Simulation summary

Compound; Case; Functional; Remark; Smallest principal component of the static permittivity tensor; Intermediate principal static dielectric constant; Static dielectric constant ε_s (largest principal component)
TiO2 in the anatase structure with Ti-site substitution of 1 Zr per 8 f.u.; (101) film at +2% biaxial strain, space group P1, the ideal anatase cell's axes, single domain at 0 K and fixed strain; PBEsol; "the same calculation in r2SCAN+rVV10 missed its lab check; the cell is polar, so this may be a frozen ferroelectric's response"; 30.0; 66.1; 103
oxygen-deficient Ga-doped rutile TiO2 (2 Ti-site Ga and 1 O vacancy in 8 f.u.); lowest arrangement found, (001) film at -2% biaxial strain, space group Cm, the ideal rutile cell's axes a ≤ b, single domain at 0 K and fixed strain; LDA; "the same calculation in r2SCAN+rVV10 missed its lab check; functionals disagree on whether it's polar; undoped rutile TiO2 comes out much too soft"; 49.9; 70.7; 540
GdScO3 (perovskite); (001) film at +3% biaxial strain, space group Cc, pseudocubic axes a ≤ b, single domain at 0 K and fixed strain; r²SCAN+rVV10 with PBEsol's Born charges and ε∞; not checked against measurements; 18.1; 19.8; 21.3
Sr3Sn2O7 member of the Ruddlesden-Popper homologous series; stress-free, space group Cmc21, the ideal Ruddlesden-Popper cell's axes a ≤ b, single domain at 0 K and fixed strain; LDA; not checked against measurements; 12.6; 14.6; 18.7
MgO in the rock-salt structure with Be occupying 4 of the 16 Mg sites in the cell; one quasi-random cell, (111) film at -2% biaxial strain, space group P1, pseudocubic axes a ≤ b ≤ c, single domain at 0 K and fixed strain; LDA; "the same calculation in r2SCAN+rVV10 missed its lab check; for one orientation of the dopants; r2SCAN+rVV10 misses the rise in permittivity seen in real (Be,Mg)O films"; 8.67; 10.0; 10.8
rutile TiO2 with 2 Al for Ti and 2 interstitial H in 8 formula units; lowest arrangement found, stress-free, space group P1, the ideal rutile cell's axes a ≤ b, single domain at 0 K and fixed strain; r²SCAN+rVV10 with PBEsol's Born charges and ε∞; "this method missed its lab check; undoped rutile TiO2 comes out much too soft"; 39.4; 46.5; 71.2
anatase polymorph of TiO2 with 1 O-site vacancy and substitution of 2 Ti by Lu per 12 formula units; lowest arrangement found, stress-free, space group P1, the ideal anatase cell's axes a ≤ b, single domain at 0 K and fixed strain; LDA; the same calculation in r2SCAN+rVV10 missed its lab check; 20.6; 36.5; 43.0
Ta/N co-substituted rutile TiO2 (1 Ti-site Ta and 1 O-site N per 8 f.u.); lowest arrangement found, stress-free, space group Cm, the ideal rutile cell's axes a ≤ b, single domain at 0 K and fixed strain; PBEsol; "the same calculation in r2SCAN+rVV10 missed its lab check; the cell is polar, so this may be a frozen ferroelectric's response; undoped rutile TiO2 comes out much too soft"; 138; 186; 248
SrTiO3 (perovskite); (110) film at -3% biaxial strain, space group Imma, pseudocubic axes a ≤ b, single domain at 0 K and fixed strain; LDA; "the same calculation in r2SCAN+rVV10 missed its lab check; functionals disagree on whether it's polar; omits the quantum motion that keeps real SrTiO3 non-polar"; 69.5; 450; 580
a (111) superlattice of perovskite SrTiO3 and CaHfO3; 2 and 2 cation planes in turn, stress-free, space group R3, pseudocubic axes a ≤ b ≤ c, single domain at 0 K and fixed strain; r²SCAN+rVV10 with PBEsol's Born charges and ε∞; "this method missed its lab check; the cell is polar, so this may be a frozen ferroelectric's response; omits the quantum motion that keeps real SrTiO3 non-polar"; 37.6; 39.0; 39.1
Sr4Ti3O10 member of the Ruddlesden-Popper homologous series; stress-free, space group Cmce, the ideal Ruddlesden-Popper cell's axes a ≤ b, single domain at 0 K and fixed strain; r²SCAN+rVV10 with PBEsol's Born charges and ε∞; "this method missed its lab check; functionals disagree over twofold along one direction; the soft mode is very sensitive to the pseudopotentials; its symmetry isn't settled"; 37.8; 253; 265
rutile TiO2; (111) film at +1% biaxial strain, space group C2/c, the ideal rutile cell's axes a ≤ b, single domain at 0 K and fixed strain; LDA; "the same calculation in r2SCAN+rVV10 missed its lab check; its symmetry isn't settled; undoped rutile TiO2 comes out much too soft"; 201; 264; 570
PbHfO3 (perovskite); stress-free, space group R3c, pseudocubic axes a ≤ b ≤ c, single domain at 0 K and fixed strain; PBEsol; "not checked against measurements; the cell is polar, so this may be a frozen ferroelectric's response"; 49.8; 87.1; 88.1
perovskite BaZrO3; (111) film at -2% biaxial strain, space group P-1, pseudocubic axes a ≤ b ≤ c, single domain at 0 K and fixed strain; r²SCAN+rVV10 with PBEsol's Born charges and ε∞; "not checked against measurements; its symmetry isn't settled"; 36.8; 38.7; 45.0
rutile TiO2 with 1 Si for Ti in 16 formula units; stress-free, space group Fmmm, the ideal rutile cell's axes a ≤ b, single domain at 0 K and fixed strain; r²SCAN+rVV10 with PBEsol's Born charges and ε∞; "this method missed its lab check; functionals disagree on whether it's polar; undoped rutile TiO2 comes out much too soft"; 145; 150; 379
oxygen-deficient Al-doped rutile TiO2 (2 Ti-site Al and 1 O vacancy in 8 f.u.); lowest arrangement found, (110) film strained 50% of the way to the lattice of SnO2, space group Cm, the ideal rutile cell's axes a ≤ b, single domain at 0 K and fixed strain; LDA; "the same calculation in r2SCAN+rVV10 missed its lab check; functionals disagree on whether it's polar; the cell is polar, so this may be a frozen ferroelectric's response; undoped rutile TiO2 comes out much too soft"; 32.3; 70.7; 108
rutile TiO2 with 1 Ti replaced by Al and 1 by Ta in a supercell of 8 formula units; lowest arrangement found, (001) film at -2% biaxial strain, space group Cm, the ideal rutile cell's axes a ≤ b, single domain at 0 K and fixed strain; PBEsol; "the same calculation in r2SCAN+rVV10 missed its lab check; the cell is polar, so this may be a frozen ferroelectric's response; undoped rutile TiO2 comes out much too soft"; 89.1; 99.9; 165
rutile TiO2 with 1 Y for Ti and 1 interstitial Li in 8 formula units; lowest arrangement found, stress-free, space group P1, the ideal rutile cell's axes a ≤ b, single domain at 0 K and fixed strain; PBEsol; "the same calculation in r2SCAN+rVV10 missed its lab check; the cell is polar, so this may be a frozen ferroelectric's response; undoped rutile TiO2 comes out much too soft"; 19.4; 66.8; 73.4
periodic (110) heterostructure of alternating SrTiO3 and BaZrO3 perovskite layers; 3 and 1 cation planes in turn, stress-free, space group Pmc21, pseudocubic axes a ≤ b, single domain at 0 K and fixed strain; r²SCAN+rVV10 with PBEsol's Born charges and ε∞; "this method missed its lab check; the cell is polar, so this may be a frozen ferroelectric's response; omits the quantum motion that keeps real SrTiO3 non-polar"; 32.6; 94.1; 151
perovskite CaHfO3; (111) film at 0% biaxial strain, space group P21/c, pseudocubic axes a ≤ b ≤ c, single domain at 0 K and fixed strain; LDA; not checked against measurements; 24.6; 26.4; 41.0
rutile TiO2 supercell (16 formula units) containing 2 interstitial H plus 1 Mg substituting for Ti; lowest arrangement found, stress-free, space group P1, the ideal rutile cell's axes a ≤ b, single domain at 0 K and fixed strain; PBEsol; "the same calculation in r2SCAN+rVV10 missed its lab check; the rutile cell can't hold a distortion that may lower it; a very soft mode makes the permittivity uncertain along one axis; functionals disagree over twofold along one direction; functionals disagree on whether it's polar; the cell is polar, so this may be a frozen ferroelectric's response; undoped rutile TiO2 comes out much too soft"; 126; 187; 770
rutile TiO2 with 4 interstitial H and 1 Ti vacancy in 16 formula units; lowest arrangement found, stress-free, space group Cm, the ideal rutile cell's axes a ≤ b, single domain at 0 K and fixed strain; PBEsol; "the same calculation in r2SCAN+rVV10 missed its lab check; a very soft mode makes the permittivity uncertain along one axis; functionals disagree over twofold along one direction; functionals disagree on whether it's polar; the cell is polar, so this may be a frozen ferroelectric's response; undoped rutile TiO2 comes out much too soft"; 145; 188; 1070
SrHfO3 (perovskite); (111) film at +2% biaxial strain, space group P21/c, pseudocubic axes a ≤ b ≤ c, single domain at 0 K and fixed strain; LDA; not checked against measurements; 27.2; 31.4; 34.8
rutile TiO2 with 2 Al for Ti and 1 O vacancy in 16 formula units; lowest arrangement found, (001) film clamped to the lattice of RuO2, space group Fmm2, the ideal rutile cell's axes a ≤ b, single domain at 0 K and fixed strain; r²SCAN+rVV10 with PBEsol's Born charges and ε∞; "this method missed its lab check; the rutile cell can't hold a distortion that may lower it; functionals disagree over twofold along one direction; functionals disagree on whether it's polar; the cell is polar, so this may be a frozen ferroelectric's response; undoped rutile TiO2 comes out much too soft"; 57.6; 76.9; 323